First-principles data

compound & system & theory & remark & ΔE_coads, both molecules before reaction, negative means bound [eV] & energy of the separated products relative to the separated reactants [eV] & energy change from the separated reactants to the separated products, at the energetically preferred site found [eV] & reaction energy from separated reactants to adsorbed products, before desorption [eV] & total desorption energy of the two gaseous products [eV] \\
\hline
α-cristobalite SiO2(101) with 4.9 single silanols per nm² & reaction O-Mn(iPr-amd)* + H2O + H2O → O-Mn(OH)* + HiPr-amd + H2O (co-reactant's ligand exchange; following O-H* + Mn(iPr-amd)2 → O-Mn(iPr-amd)* + HiPr-amd; the grafted Mn is bonded to one O and one OH of the surface; iPr-amd = N,N'-diisopropylacetamidinato), 1.63 nm² cell & rev-vdW-DF2//r2SCAN+rVV10 & not checked against measurements & -1.14 & 0.59 & 0.42 & -1.33 & 1.92 \\